Simulation summary

## molybdenum nitride (Mo₂N) [I4₁/amd, no. 141], Niᵢ center
PBEsol on r2SCAN geometries results
remark: not checked against measurements; the host's order may not be its lowest; the perfect host can distort, which makes this less sure; a lower, rearranged form of the interstitial may be missing
heat of solution of Ni from bulk nickel: 2.26 eV

## gas-phase reaction CH3NCO → CH3N + CO
ωB97M-V//PBE0-D3(BJ) results
remark: not checked against measurements
enthalpy change for the reaction at 298 K: 307.5 kJ mol⁻¹